Formula, Case, Theory, Remark, Result
Zn_Al near the a-Al2O3/a-InGaZn4O7 interface, "at a depth of 0.9 Å in amorphous Al2O3 from interface 2, 5-fold coordinated by O", TASK, one site in one model; involves a charge at which the stack's own anions bond to each other; not converged with the cell's size; the same calculation in HSE06 missed its lab check, effective correlation energy U (charge 0) 0.59 eV
interstitial O near the interface of monoclinic HfO2(001) on amorphous SiO2, "2.1 Å into the monoclinic HfO2 from interface 1, bonded to 1 O at charge +2, bonded to 1 Hf + 2 Si at charge -2", TASK, one site in one model; includes a wider rearrangement of the stack; the defect moves or rebonds away from this site; not converged with the cell's size; the same calculation in HSE06 missed its lab check, effective correlation energy U (charge -1) -1.24 eV
near-interfacial nitrogen vacancy in the HfO2/GaN(0001) system, "GaN (000-1) N-face against HfO2, interface 2, 0.9 Å into GaN, site bonded to 3 Ga + 1 Hf", TASK, one site in one model; the defect moves or rebonds away from this site; includes a wider rearrangement of the stack; the same calculation in HSE06 missed its lab check, effective correlation energy U (charge +2) 0.26 eV; effective correlation energy U (charge +1) -0.58 eV
interstitial hydrogen near the interface between amorphous HfO2 and the underlying amorphous Al2O3, "site in a-Al2O3 at 1.1 Å from interface no. 1, bound to 1 O in the +1 state and to 1 Al plus 1 Hf in the -1 state", hybrid DFT (HSE06), one site in one model; its depth differs with its charge; this method missed its lab check, effective correlation energy U (charge 0) -3.31 eV
an O vacancy near the interface of amorphous Al2O3 on β-Ga2O3(-201), "3.3 Å into the β-Ga2O3 from interface 1, at a site bonded to 3 Ga", hybrid DFT (HSE06), one site in one model; this method missed its lab check, effective correlation energy U (charge +1) -0.39 eV
amorphous InGaZnO4 containing an O_i defect, "at a site where it rests at charge 0 as a peroxide ion, with O bonded to Ga at 1.87 Å, Zn at 2.24 Å, and O bonded to Zn at 2.02 Å, Zn at 2.17 Å, In at 2.31 Å", hybrid DFT (HSE06), "a learned potential made the glass; not checked against measurements, and a related check on crystals missed; a single hole may be bound too weakly; one site in one model; includes a lasting rearrangement of the glass", effective correlation energy U -0.67 eV
O vacancy near the interface of SiO2 on polar Al0.25Ga0.75N surfaces, "interface 2, Al0.25Ga0.75N (000-1) (N face)/amorphous SiO2, d = 4.1 Å into the SiO2, site bonded to 2 Si atoms", TASK, one site in one model; the same calculation in HSE06 missed its lab check, effective correlation energy U (charge +1) -0.32 eV
interstitial hydrogen near the interface between GeO2 and Ge(111), "z = 2.2 Å into a-GeO2 (z = 0 at interface 1), nearest bonded atoms 1 O at q = +1 and 1 O at q = -1", HISS, "one site in one model; the H stays a proton, with its electrons on the stack's own atoms; the same calculation in HSE06 missed its lab check", effective correlation energy U (charge 0) -0.24 eV